First-principles data

hexagonal Nb3AlC2 (niobium aluminum carbide) [P6_3/mmc], O_i center | r²SCAN | Eb of one added O atom 3.65 eV | relaxation volume of one O interstitial 2.7 Å3 | change in total cell magnetisation on addition of one oxygen atom 0.00 Bohr magnetons
triclinic Ba24Sr11VO36 (barium strontium vanadium oxide) [P1] | r²SCAN | density ρ 5.71 g cm⁻³ | formation energy with respect to competing phases 49 meV/atom | cohesive energy per atom 5.21 eV per atom
orthorhombic TiMoB2 (titanium molybdenum boride) [Amm2] | r2SCAN+rVV10 | E_form -0.88 eV per atom
orthorhombic La2SnSe5 (lanthanum tin selenide) [Pbam], (100) slab | the study of adsorption in HSE06+D4 (starting from r2SCAN+rVV10's structures) | E_ads of CO (HSE06+D4) -0.49 eV
tetragonal Sb2 Si1 V4 [I4/mcm] | r²SCAN | average vacancy-set energy 1.57 eV
orthorhombic TiMoB (titanium molybdenum boride) [Cmcm] | r2SCAN+rVV10 | G 136 GPa | E-modulus 343 GPa
LiSbSe2 [Pnma] | r2SCAN+rVV10 | G 11 GPa | E-modulus 30 GPa
defect spinel Zn2Ti3O8, element: O | GIPAW in r2SCAN-L, on the structure from r2SCAN | average ¹⁷O chemical shift 426 ppm | maximum span of the ¹⁷O chemical shielding tensor 346 ppm